When NaCdAs(001) surface [Pnma, No. 62] (8.0 Å film) is calculated with DFT-HSE06, the ionization potential is 3.37 eV. We ran GAM on a neutral selenium vacancy (next to 2 Ge and 1 Sn) in a sheet of Ge<sub>6</sub>SnSe<sub>8</sub> (30-atom cell) and found that its ionization potential is 5.04 eV. When In<sub>2</sub>GeS(110) surface [I-42d, No. 122] (6.3 Å film) is calculated with sX-LDA, the ionization potential is 4.95 eV. We ran r²SCAN+D3(BJ)-ATM+SOC on the (001) surface of Mg3WN3 [Cmcm] (4.4 Å film) and found that its ionization potential is 2.95 eV. When CsBr<sub>3</sub>(010) surface [Pnma, No. 62] (13.1 Å film) is calculated with DFT-PBEsol, the ionization potential is 6.03 eV. When Pb<sub>4</sub>SnS<sub>3</sub>Se<sub>2</sub>(010) surface [Cm, No. 8] (4.2 Å film) is calculated with vdW-DF-cx, the ionization potential is 4.68 eV. We ran DFT-r2SCAN on the (11-20) surface of MgZn3Se3Te [P3m1] (10.3 Å film) and found that its ionization potential is 5.63 eV. We ran DFT-r2SCAN on CsRbHOCl(010) surface [Cm, No. 8] (10.8 Å film) and found that its ionization potential is 4.08 eV. When FrLiHgSe<sub>2</sub>(100) surface [I-4m2, No. 119] (4.4 Å film) is calculated with DFT-r2SCAN, the ionization potential is 5.02 eV. We ran DFT-r2SCAN on CuIn<sub>2</sub>AsS<sub>2</sub>(100) surface [I-4m2, No. 119] (4.1 Å film) and found that its ionization potential is 5.15 eV. When the (11-20) surface of MgTiN2 [R-3m] (13.5 Å film) is calculated with DFT-r2SCAN, the ionization potential is 4.15 eV. When U<sub>2</sub>SbN<sub>2</sub>(11-20) surface [P-3m1, No. 164] (3.8 Å film) is calculated with DFT-HSE06, the ionization potential is 4.04 eV. We ran DFT (LDA) on the (100) surface of Pb4SnTe5 [I4/mmm] (9.1 Å film) and found that its ionization potential is 4.83 eV. We ran HSE03 on Cd<sub>2</sub>ZnS<sub>3</sub>(010) surface [Pmn2<sub>1</sub>, No. 31] (12.1 Å film) and found that its ionization potential is 6.40 eV. When NaMg<sub>2</sub>InSe<sub>4</sub>(100) surface [I-42m, No. 121] (12.5 Å film) is calculated with DFT-r2SCAN, the ionization potential is 5.73 eV. We ran MS1 on hexagonal LaH<sub>3</sub>O<sub>3</sub>(0001) surface (7.6 Å film) and found that its ionization potential is 5.65 eV.